According to PET-OMat-S (machine-learned potential), a neutral N vacancy (site 2 of 8) in Si3Ge3N8 (space group Pm) (28-atom cell, from the pure elements) has a ΔE$_f$ of 3.70 eV.

At the r²SCAN level, a neutral Mo vacancy (site 2 of 2) in MoN (space group P63/mmc) (32-atom cell, Mo-rich) (remark: doubtful: it includes the strain energy of another functional's geometry) shows a ΔE$_f$ of -0.31 eV.

According to GGA-PBEsol, a neutral N vacancy (site 2 of 6) in ScAl5N6 (space group Cm) (36-atom cell, from the pure elements) has a ΔE$_f$ of 4.40 eV.

At the MACE-MPA-0 (machine-learned potential) level, a neutral interstitial O atom in cubic Rh (space group Fm$\bar{3}$m) (27-atom cell, from the pure elements) shows a ΔE$_f$ of 1.86 eV.